| formula | system | theory | remark | ⁶⁷Zn C_Q [MHz] | asymmetry parameter of the nuclear quadrupole interaction |
|---|---|---|---|---|---|
| amorphous InGaZnO4 generated with a cooling rate of 270 K/ps | Zn atom (bonded to 4 O; 3.75 Å from the defect) at interstitial H (charge +1; as a hydroxyl; nearest metals Zn at 2.5 Å, Zn at 2.5 Å, In at 2.7 Å, Ga at 3.0 Å and Ga at 3.0 Å) | r2SCAN meta-GGA | such values missed their lab check; a learned potential made the glass; the sign means little, as η is near 1 | -10.5 | 0.95 |